DFT results

HSE06, with the vacuum from r2SCAN+rVV10 predicts that a (100) slab of zinc indium telluride (ZnIn₂Te₄) (space group I-4) has an ionisation energy by HSE06 of 5.96 eV and an electron affinity by HSE06 at the most stable face of 4.13 eV. HSE06, with the vacuum from r2SCAN+rVV10 predicts that the (010) surface of BaHg2CdS4 (space group I222) has an ionisation energy by HSE06 of 7.14 eV and an electron affinity by HSE06 of 4.77 eV. HSE06, with the vacuum from r2SCAN+rVV10 gives a (0001) slab of Bi₂Hg₅Si₄F₃₆ (space group P-3) an ionisation energy by HSE06 of 11.76 eV and an electron affinity by HSE06 at the most stable face of 7.43 eV. HSE06, with the vacuum from r2SCAN+rVV10 gives the (001) surface of Nb2MoO6(SeO3)(SeO4) (space group C2) an ionisation energy by HSE06 of 9.83 eV and an electron affinity by HSE06 at the most stable face of 5.73 eV. HSE06, with the vacuum from r2SCAN+rVV10 gives the (100) surface of pyrite-type PtP2 (space group Pa-3) an ionisation energy by HSE06 of 6.11 eV and an electron affinity by HSE06 at the most stable face of 4.20 eV. HSE06, with the vacuum from r2SCAN+rVV10 predicts that a (010) slab of PICl₄ (space group Pbcm) has an ionisation energy by HSE06 of 5.85 eV and an electron affinity by HSE06 at the most stable face of 2.90 eV. HSE06, with the vacuum from r2SCAN+rVV10 predicts that a (100) slab of ThTeF₂ (space group Pmmn) has an ionisation energy by HSE06 of 4.41 eV and an electron affinity by HSE06 of 2.30 eV. HSE06, with the vacuum from r2SCAN+rVV10 gives a (001) slab of zinc aluminum telluride (ZnAl₂Te₄) (space group I-42m) an ionisation energy by HSE06 of 5.39 eV and an electron affinity by HSE06 at the most stable face of 3.33 eV. HSE06, with the vacuum from r2SCAN+rVV10 gives a (010) slab of HgS₂O₇ (space group P2₁/c) an ionisation energy by HSE06 of 9.72 eV and an electron affinity by HSE06 at the most stable face of 5.17 eV. HSE06, with the vacuum from r2SCAN+rVV10 gives the (0001) surface of MgSO3 (space group R-3) an ionisation energy by HSE06 of 7.07 eV and an electron affinity by HSE06 at the most stable face of 0.91 eV. HSE06, with the vacuum from r2SCAN+rVV10 gives a (111) slab of cesium hexachlorogermanate (Cs₂GeCl₆) (space group Fm-3m) an ionisation energy by HSE06 of 7.42 eV and an electron affinity by HSE06 at the most stable face of 4.01 eV. HSE06, with the vacuum from r2SCAN+rVV10 predicts that a (001) slab of Sb₂Te₅O₁₆F₈ (space group P1) has an ionisation energy by HSE06 of 10.91 eV and an electron affinity by HSE06 at the most stable face of 7.39 eV.